Calculated properties

the gas-phase dissociative ionization e⁻ + i-Si4H10 → Si(SiH3)3 + H⁺ + 2 e⁻ / B2GP-PLYP-D3(BJ)//ωB97X-D3(BJ) (remark: not checked against measurements) / thermochemical threshold energy at 0 K 17.06 eV